DFT results

HfZrMo, (100) film, ≈8 Å thick, Zr → Ti substitution at the outermost Zr sites by LDA → work function 3.13 eV
(0 1 0)-oriented Ga<sub>5</sub>PAs<sub>3</sub>Sb surface in Cm, #8, 6.0 Å slab by HSE06 → surface energy 0.68 J/m²
Ba<sub>4</sub>PdAu<sub>3</sub> in Pmm2, #25 by N12 → density of states within about 0.4 eV of the Fermi level 0.635 states/eV per atom
(1 1 0)-oriented MgCoAs surface in Pnma, #62, 8.4 Å slab by r²SCAN (remark: doubtful) → density of states within about 0.2 eV of the Fermi level 0.273 states/eV per atom, spin polarisation near the Fermi level 42.90 %, largest spin moment on one atom 1.605 μB
(11-20)-oriented CaAlAsO surface in P6<sub>3</sub>mc, #186, 9.7 Å slab by HSE06 → mean distance to the nearest neighbour 2.023 Å, distance between the film's outermost nuclei 8.368 Å, shortest distance between two atoms 1.695 Å
Ge<sub>3</sub>P<sub>4</sub> in P-43m, #215, B-on-Ge substitution (B<sub>Ge</sub>), 1 out of 24 by r²SCAN → substitution energy 0.81 eV
Co<sub>2</sub>NiAl<sub>5</sub> in I4mm, #107 by r2SCAN+rVV10 → formation energy -0.36 eV per atom
Mg<sub>4</sub>Al<sub>2</sub>Ta<sub>2</sub>SeN<sub>7</sub> in Cm, #8, near pair by rMS-RPBEl (remark: doubtful: it includes the strain energy of another functional's geometry) → interaction energy of the pair (negative for attraction) 0.297 eV